First-principles data

| Formula | Functional | Remark | Bond dissociation energy (BDE) at 0 K [eV] |
|---|---|---|---|
| the gas-phase dissociation MoCp(CO)2(NO) → MoCp(CO)2 + NO | PBE0-D3(BJ)//ωB97X-D3(BJ) | not checked against measurements | 3.45 |